The reaction O-H* + Si2H6 → O-SiH2(SiH3)* + H2 on a-SiO2 with an OH site density of 4.1 sites/nm² (1.45 nm² surface unit cell) was studied in optB88-vdW//r2SCAN+rVV10 (remark: r2SCAN+rVV10 missed its lab check on barriers; one patch of a glass that a learned potential made; the slab has a lower form), where its activation barrier (from the adsorbed state) equals 1.60 eV and its transition-state energy (relative to the separated reactants) equals 0.90 eV.